- Mg2 O3 Ti1(20-23) (#187): r2SCAN (remark: may be polar) surface formation energy 1.76 J m-2
- Al1 Ru7 Ti6(4-3-11) (#148): r2SCAN surface formation energy 3.10 J m-2
- K2Br (P63/mmc), (10-15) surface: r²SCAN+rVV10 surface formation energy 0.21 J m-2
- Co2 Ge1 Hf1(110) (#225): r2SCAN surface formation energy 2.09 J m-2